Q: What does r2SCAN+rVV10 with HSE06 band edges give for Mg substituting for In (Mg_In) in tetragonal In2GeSe [No. 122]?
A: The unpaired electrons (charge 0) is 1 and the unpaired electrons (charge -1) is 0.00.

Task: estimate the r2SCAN with HSE06 band edges result for interstitial Si (Si_i) in corundum (alumina).
Answer: zero phonon line (hole capture at charge 0) 5.76 eV, relaxation energy (hole capture at charge 0) 1.89 eV, emission peak if radiative (hole capture at charge 0) 3.86 eV and emission width at 300 K (hole capture at charge 0) 0.89 eV

Task: estimate the r2SCAN with HSE06 band edges result for Co substituting for Zn (Co_Zn) in orthorhombic Zn2AlO2N [No. 36] (in equilibrium with the competing phases the host would decompose into) (remark: further charges may be stable).
Answer: formation energy with Fermi level at valence band top (charge +2) 0.35 eV, formation energy with Fermi level at valence band top (charge +1) 0.48 eV, formation energy with Fermi level at valence band top (charge 0) 1.76 eV and formation energy with Fermi level at valence band top (charge -1) 6.00 eV

Q: What does DD-RSH-CAM give for O on P's site in B2AsP [P-4m2]?
A: The transition level above valence band (+1/0) is 0.61 eV and the transition level below conduction band (+1/0) is 1.17 eV.

Task: estimate the r2SCAN with HSE06 band edges result for interstitial N (N_i) in monoclinic ordered Ga0.25Al0.75N [No. 8] (growth conditions giving the lowest defect formation energy).
Answer: formation energy with Fermi level at valence band top (charge +3) 2.86 eV, formation energy with Fermi level at valence band top (charge +2) 3.06 eV, formation energy with Fermi level at valence band top (charge +1) 3.72 eV, formation energy with Fermi level at valence band top (charge 0) 5.80 eV, formation energy with Fermi level at valence band top (charge -1) 8.39 eV and formation energy with Fermi level at valence band top (charge -3) 18.58 eV

Q: What does DFT (r2SCAN) give for a neutral O vacancy (V_O) in alpha-zinc metaphosphate (8f (0.15, 0.26, 0.19), under oxygen-rich growth conditions)?
A: The formation energy is 4.28 eV.

Task: estimate the r2SCAN with HSE06 band edges result for Mg substituting for Cu (Mg_Cu) in hexagonal CaCuP [No. 194] (growth conditions giving the lowest defect formation energy).
Answer: formation energy with Fermi level at valence band top (charge +1) 1.16 eV and formation energy with Fermi level at valence band top (charge 0) 1.53 eV

Q: What does DFT (r2SCAN) give for a triclinic K2CdCr2O8·2H2O(110) slab [No. 2] (O termination above O and H)?
A: The outer atoms move out from slab middle (O) is 0.03 Å.

Q: What does r2SCAN with HSE06 band edges give for a F vacancy (V_F) in hexagonal Rb2ThF6 [No. 189] (3g site at (0.67, 0, 0.5)) (remark: further charges may be stable)?
A: The transition level above valence band (+1/0) is 7.13 eV, the transition level below conduction band (+1/0) is 1.59 eV, the transition level above valence band (0/-1) is 8.47 eV and the transition level below conduction band (0/-1) is 0.26 eV.

Q: What does DFT (r2SCAN) give for monoclinic copper(II) fluoride?
A: The formation energy is -1.83 eV per atom.
Experiment gives it a formation enthalpy of -531 kJ/mol (298 K).

Q: What does DFT (r2SCAN) give for the (111) surface of Ba2ZrTaO6 [Fm-3m] (ending in half a plane of Zr over BaO3)?
A: The tensile surface stress averaged over directions is -0.7 N/m.

Task: estimate the r2SCAN+rVV10 result for a randomly substituted solid solution of CdSe0.371Te0.629 [No. 216].
Answer: mean nearest neighbour distances (Cd–Te) 2.81 Å and mean nearest neighbour distances (Cd–Se) 2.66 Å